Q: What does r2SCAN give for Ir₃RhTa₄ [Pmmm]?
A: The mean Ta Bader volume is 13.0 Å³, the mean Rh Bader volume is 16.8 Å³ and the mean Ir Bader volume is 19.1 Å³.

Task: estimate the r2SCAN result for Sc2Fe3Ga [R-3m].
Answer: mean Sc Bader volume 11.5 Å³, mean Fe Bader volume 16.7 Å³ and mean Ga Bader volume 18.1 Å³

Task: estimate the r2SCAN result for Hf2TiP2 [P4/mbm].
Answer: mean Hf Bader volume 14.5 Å³, mean Ti Bader volume 12.3 Å³ and mean P Bader volume 19.9 Å³

Task: estimate the r2SCAN result for Ag₃NiY₄ [P4/mmm].
Answer: mean Y Bader volume 16.8 Å³, mean Ni Bader volume 25.2 Å³ and mean Ag Bader volume 29.4 Å³

Task: estimate the r2SCAN+rVV10 result for AgPdBaSb₂ [P4/nmm].
Answer: mean Ba Bader volume 26.9 Å³, mean Pd Bader volume 22.1 Å³, mean Ag Bader volume 22.5 Å³ and mean Sb Bader volume 28.2 Å³

Task: estimate the r2SCAN+rVV10 result for NbTe3 [Cmcm].
Answer: mean Nb Bader volume 14.8 Å³ and mean Te Bader volume 30.8 Å³

Task: estimate the r2SCAN result for YBaON [Pca2₁].
Answer: mean Ba Bader volume 27.3 Å³, mean Y Bader volume 15.4 Å³, mean O Bader volume 19.0 Å³ and mean N Bader volume 22.3 Å³

Task: estimate the r2SCAN result for Be₂Sr₃O₅ [P2₁/c].
Answer: mean Sr Bader volume 16.8 Å³, mean Be Bader volume 1.6 Å³ and mean O Bader volume 17.1 Å³

Task: estimate the r2SCAN result for NaClO₄·H₂O [C2/c].
Answer: mean Na Bader volume 8.4 Å³, mean H Bader volume 2.2 Å³, mean Cl Bader volume 5.4 Å³ and mean O Bader volume 17.9 Å³

Task: estimate the r2SCAN+rVV10 result for Rb2Pa2PuTe6 [C2/m].
Answer: mean Rb Bader volume 30.7 Å³, mean Pa Bader volume 23.9 Å³, mean Pu Bader volume 24.4 Å³ and mean Te Bader volume 50.3 Å³

Q: What does r2SCAN give for SnZnMg₅ [P4/mmm]?
A: The mean Mg Bader volume is 8.7 Å³, the mean Zn Bader volume is 52.9 Å³ and the mean Sn Bader volume is 55.8 Å³.

Task: estimate the r2SCAN result for Nb₃O₇F [Cmmm].
Answer: mean Nb Bader volume 9.2 Å³, mean O Bader volume 15.7 Å³ and mean F Bader volume 13.7 Å³

Q: What does r2SCAN give for AuMn₃N [Pm3̄m]?
A: The mean Mn Bader volume is 10.4 Å³, the mean Au Bader volume is 23.7 Å³ and the mean N Bader volume is 9.9 Å³.

Task: estimate the r2SCAN result for GaSrBa₂ [P4/mmm].
Answer: mean Ba Bader volume 37.8 Å³, mean Sr Bader volume 65.0 Å³ and mean Ga Bader volume 47.5 Å³

Task: estimate the r2SCAN+rVV10 result for C₁₁H₁₂F₃NO₂ [P2₁].
Answer: mean C Bader volume 9.4 Å³, mean H Bader volume 6.5 Å³, mean O Bader volume 15.3 Å³, mean N Bader volume 8.8 Å³ and mean F Bader volume 15.5 Å³

Q: What does r2SCAN give for LaAs₂ [Cc]?
A: The mean La Bader volume is 22.1 Å³ and the mean As Bader volume is 27.3 Å³.

Task: estimate the r2SCAN+rVV10 result for C₁₁H₁₃ClF₃N₃O₄S₃ [Cc].
Answer: mean C Bader volume 8.6 Å³, mean H Bader volume 5.4 Å³, mean O Bader volume 17.9 Å³, mean N Bader volume 13.6 Å³, mean S Bader volume 11.7 Å³ and mean Cl Bader volume 29.1 Å³

Task: estimate the r2SCAN+U result for TiCoSr₂O₆ [P4/mmm].
Answer: mean Sr Bader volume 15.2 Å³, mean Co Bader volume 6.8 Å³, mean Ti Bader volume 6.6 Å³ and mean O Bader volume 12.0 Å³

Task: estimate the r2SCAN+U result for BaEr2CuO5 [Pnma].
Answer: mean Ba Bader volume 22.3 Å³, mean Er Bader volume 12.2 Å³, mean Cu Bader volume 9.6 Å³ and mean O Bader volume 12.7 Å³

Task: estimate the r2SCAN+rVV10 result for FrCuCm₂S₄ [Cmcm].
Answer: mean Fr Bader volume 36.2 Å³, mean Cu Bader volume 13.5 Å³, ⟨V_Bader⟩(Cm) 20.0 Å³ and mean S Bader volume 28.3 Å³

Task: estimate the r2SCAN result for AlPtIrTi [I4̄m2].
Answer: mean Ti Bader volume 8.8 Å³, mean Ir Bader volume 22.4 Å³, mean Pt Bader volume 21.3 Å³ and mean Al Bader volume 5.7 Å³

Task: estimate the r2SCAN result for CdKRb₂F₅ [Immm].
Answer: mean Rb Bader volume 25.6 Å³, mean K Bader volume 22.8 Å³, mean Cd Bader volume 13.6 Å³ and mean F Bader volume 17.2 Å³

Q: What does r2SCAN give for Ba3Gd4O9 [R3]?
A: The mean Ba Bader volume is 26.0 Å³, the mean Gd Bader volume is 15.1 Å³ and the mean O Bader volume is 16.1 Å³.

Task: estimate the r2SCAN result for ZnAuV [Cmcm].
Answer: mean V Bader volume 11.8 Å³, mean Au Bader volume 20.7 Å³ and mean Zn Bader volume 12.8 Å³

Task: estimate the r2SCAN result for HgP₂H₄ [Cc].
Answer: mean Hg Bader volume 42.9 Å³, mean P Bader volume 20.2 Å³ and mean H Bader volume 10.5 Å³

Q: What does r2SCAN give for Ga₅CoDy [P4/mmm]?
A: The mean Dy Bader volume is 15.7 Å³, the mean Co Bader volume is 13.9 Å³ and the mean Ga Bader volume is 17.6 Å³.

Task: estimate the r2SCAN result for Ni₂LuB₂ [C2/c].
Answer: mean Lu Bader volume 13.6 Å³, mean Ni Bader volume 12.8 Å³ and mean B Bader volume 9.3 Å³

Q: What does r2SCAN give for AgCo₂Hf₂ [P4/mbm]?
A: The mean Hf Bader volume is 14.0 Å³, the mean Co Bader volume is 16.3 Å³ and the mean Ag Bader volume is 20.5 Å³.

Task: estimate the r2SCAN result for SnPtCu₂ [Pmmn].
Answer: mean Cu Bader volume 11.8 Å³, mean Pt Bader volume 19.8 Å³ and mean Sn Bader volume 15.9 Å³

Q: What does r2SCAN give for NdMn4Al8 [I4/mmm]?
A: The mean Nd Bader volume is 19.4 Å³, the mean Mn Bader volume is 17.9 Å³ and the mean Al Bader volume is 14.4 Å³.

Q: What does r2SCAN+U give for Li4NiMn3(PO4)4 [Pm]?
A: The mean Li Bader volume is 3.1 Å³, the mean Ni Bader volume is 9.5 Å³, the mean Mn Bader volume is 10.3 Å³, the mean P Bader volume is 2.8 Å³ and the mean O Bader volume is 14.4 Å³.

Q: What does r2SCAN give for CaMnCoGe2 [I-4m2]?
A: The mean Ca Bader volume is 13.4 Å³, the mean Mn Bader volume is 13.6 Å³, the mean Co Bader volume is 15.4 Å³ and the mean Ge Bader volume is 22.1 Å³.